Simulation summary

BaSr3SbBr5 [Imm2], -1.6% biaxial strain in the (010) plane; DFT-PBEsol; lowest optical phonon at the zone centre (negative if imaginary) 34.96 cm⁻¹
ordered BaSe0.25Te0.75 [Pmmm], -1.6% biaxial strain in the (001) plane; DFT-PBEsol (remark: without LO-TO splitting); top optical phonon 124 cm-1
Mo2Nb3N5 [P-6m2]; HSEsol; calculated band gap 0.00 eV
Hf3CuN4 [Pm-3m]; DFT-HSE06; volume 11.2 Å³/atom